Formula, System, Theory, Remark, Result
pristine Co(0001), "ordered monolayer of the thiol C11H25NS (R-SH → RS* + ½ H2, R = 11-aminoundecyl)", optB88-vdW on rev-vdW-DF2 geometries, this kind of calculation missed its lab check, "surface coverage that minimizes the energy per molecule (out of 3.81, 4.76 and 5.44) 4.76 molecules/nm²"
pristine Ir(111), "ordered monolayer of the alcohol C12H26O (R-OH → RO* + ½ H2, R = dodecyl)", r2SCAN+rVV10 on rev-vdW-DF2 geometries, this kind of calculation missed its lab check, "surface coverage that minimizes the energy per molecule (out of 3.93, 4.49 and 5.24) 3.93 molecules/nm²"
bare (1-102)-oriented α-Al2O3 substrate, "ordered monolayer of the alcohol C10H5F17O (R-OH → RO* + H*, R = 1H,1H,2H,2H-perfluorodecyl, H* on a surface anion)", BEEF-vdW on rev-vdW-DF2 geometries, this kind of calculation missed its lab check, "surface coverage that minimizes the energy per molecule (out of 2.05, 2.74 and 3.08) 2.05 molecules/nm²"
"bare tetragonal SrTiO3(001), SrO-ended", "ordered monolayer of the amine C18H39N (R-NH2 → RNH2*, R = octadecyl)", optB88-vdW on rev-vdW-DF2 geometries, this kind of calculation missed its lab check, grafting density that minimizes the energy per molecule (candidates 3.3 and 4.95) 4.95 molecules/nm²